Task: estimate the CCSD(T)//ωB97X-D3(BJ) result for the abstraction SiH₃N(CH₃)₂(g) + NH₂(g) → SiH₂N(CH₃)₂(g) + NH₃(g) (remark: the same calculation in ωB97M-V missed its lab check on activation energies).
Answer: ΔH‡ (298 K, doublet path, vs. separated reactants) 17.4 kJ/mol